According to PBE+D3, an orthorhombic ordered Mg₀.₈Cd₀.₂O(0 1 0) slab (#71) (4.4 Å film) (remark: doubtful: it includes the strain energy of another functional's geometry) has a surface energy of 1.15 J/m².